At the vdW-DF2 level, a (100)-oriented Ge₂Si surface (#119) (4.0-Å-thick slab passivated with hydrogen) (remark: doubtful: it includes the strain energy of another functional's geometry) shows a surface formation energy with respect to the bulk and H₂ molecules of 0.182 J m-2. According to DFT (PBEsol), Pb substituting for Zr (next to 6 N) in Zr3CN2 (P-3m1) (1 in 12) has a lattice parameter a of 3.296 Å, a lattice parameter c of 8.009 Å, an average of the 6 shortest interatomic distances from the doping site of 2.459 Å and a per-atom volume change ΔV/V0 of 3.456 %.